Computed values

compound  system  functional  remark  result
Mg/Si co-substituted wurtzite AlN with cation-site fractions of 8.33% Mg and 8.33% Si  stress-free, one quasi-random Al40Mg4Si4N48 cell, single domain  DFT-HSE06  not checked against measurements  piezoelectric stress coefficient e33 1.50 C m⁻²; piezoelectric stress coefficient e31 -0.59 C m⁻²; piezoelectric stress coefficient e15 -0.32 C m⁻²; e31,f -1.04 C m⁻²
ZrO2 (polar orthorhombic Pca2₁) doped with Tm on 12.5% of the cation sublattice and charge-balanced by vacancies on 3.12% of O sites  stress-free, one quasi-random Zr28Tm4O62 cell, single domain, axis 1 the long one and 3 along the polarization as counted from fluorite  DFT (LDA)  not checked against measurements; the polar phase is strongly distorted; functionals disagree widely  piezoelectric stress coefficient e33 -0.47 C m⁻²
wurtzite Al0.75Sc0.25N with Be on 18.8% of the cation sites and compensating vacancies on 6.25% of the N sites  stress-free, one quasi-random Al27Sc12Be9N45 cell, single domain  DFT-r2SCAN  not checked against measurements  piezoelectric stress coefficient e33 2.51 C m⁻²; piezoelectric stress coefficient e31 -0.60 C m⁻²; piezoelectric stress coefficient e15 -0.10 C m⁻²; e31,f -2.26 C m⁻²
Hf0.5Zr0.5O2 (polar orthorhombic Pca2₁) doped with Gd on 6.25% of the cation sublattice and charge-balanced by vacancies on 1.56% of O sites  (111) film at +3% biaxial strain, one quasi-random Hf15Zr15Gd2O63 cell, single domain, axis 1 the long one and 3 along the polarization as counted from fluorite  DFT-PBEsol  not checked against measurements  piezoelectric stress coefficient e33 -2.18 C m⁻²; piezoelectric stress coefficient e31 -3.65 C m⁻²; piezoelectric stress coefficient e32 -2.96 C m⁻²; piezoelectric stress coefficient e15 -0.48 C m⁻²; piezoelectric stress coefficient e24 0.81 C m⁻²
C-doped polar orthorhombic Hf0.5Zr0.5O2 (Pca2₁) with C on 3.12% of cation sites  stress-free, one quasi-random Zr16Hf15CO64 cell, single domain, axis 1 the long one and 3 along the polarization as counted from fluorite  r²SCAN+rVV10  not checked against measurements  piezoelectric stress coefficient e33 -1.16 C m⁻²; piezoelectric stress coefficient e31 -1.42 C m⁻²; piezoelectric stress coefficient e32 -1.41 C m⁻²; piezoelectric stress coefficient e15 -0.23 C m⁻²; piezoelectric stress coefficient e24 0.55 C m⁻²
ZrO2 (polar orthorhombic Pca2₁) doped with Sm on 6.25% of the cation sublattice and charge-balanced by vacancies on 1.56% of O sites  stress-free, one quasi-random Zr30Sm2O63 cell, single domain, axis 1 the long one and 3 along the polarization as counted from fluorite  r²SCAN+rVV10  not checked against measurements  piezoelectric stress coefficient e33 -1.69 C m⁻²; piezoelectric stress coefficient e31 -1.44 C m⁻²; piezoelectric stress coefficient e32 -1.90 C m⁻²; piezoelectric stress coefficient e15 -0.21 C m⁻²; piezoelectric stress coefficient e24 0.70 C m⁻²
polar orthorhombic (Pca21) ZrO2 with Sc on 6.25% of the cation sites and V on 6.25% of the cation sites  stress-free, one quasi-random Zr28Sc2V2O64 cell, single domain, axis 1 the long one and 3 along the polarization as counted from fluorite  DFT-HSE06  not checked against measurements; the polar phase is strongly distorted  piezoelectric stress coefficient e33 -1.52 C m⁻²; piezoelectric stress coefficient e31 -2.14 C m⁻²; piezoelectric stress coefficient e32 -2.00 C m⁻²; piezoelectric stress coefficient e15 -0.47 C m⁻²; piezoelectric stress coefficient e24 0.60 C m⁻²
HfO2 (polar orthorhombic Pca2₁) doped with Y on 6.25% of the cation sublattice and charge-balanced by vacancies on 1.56% of O sites  (111) film at +2% biaxial strain, one quasi-random Hf30Y2O63 cell, single domain, axis 1 the long one and 3 along the polarization as counted from fluorite  r²SCAN+rVV10  not checked against measurements  piezoelectric stress coefficient e33 -1.38 C m⁻²; piezoelectric stress coefficient e31 -2.34 C m⁻²; piezoelectric stress coefficient e32 -1.70 C m⁻²; piezoelectric stress coefficient e15 -0.38 C m⁻²; piezoelectric stress coefficient e24 0.62 C m⁻²